aqueous Sn-O scission with H₂O₂ as the etching species (no O-O cleavage, Sn(OH)₃-OSn(OH)₃ cluster for SnO₂), 3 additional explicit waters, etchant concentration 1 mol/L, via initial coordination of the entering group to the metal; r2SCAN-D4/SMD//B3LYP-D4 (remark: this method missed its lab check; includes the metal's uptake of water; the metal may hold too few waters; forms with a further bridge, which can be much lower, were left out); ΔGPC relative to isolated reactants (T = 25 °C) -50.5 kJ/mol
Si–N bond cleavage in SiF₃-NHSiH₃ (a silicon nitride cluster model) by HF₂⁻ with NH₄⁺ in aqueous solution, associative route in 1 M pre-associated etchant with 3 extra explicit solvent waters; ωB97M-V/SMD//B3LYP-D4 (remark: this method missed its lab check); ΔGPC relative to isolated reactants (T = 25 °C) -76.7 kJ/mol